Formula  System  Theory  Remark  Result
initially bare Rh(111), after adsorbing 5.4 I per nm²  removal of one surface atom as RhI3(g), 0.75 nm² cell  rev-vdW-DF2//r²SCAN+rVV10  not checked against measurements; an upper bound; r2SCAN+rVV10's magnetism here may be an artefact  lowest-energy removal cost among the sites examined, any ligands taken off the surface 8.73 eV
AbC AbC parallel bilayer of CdI2-structured CaBr2  anion positions in capital letters, lowest atomic plane first  HSE06 on r²SCAN+rVV10 geometries  not checked against measurements  calculated band-gap energy 6.11 eV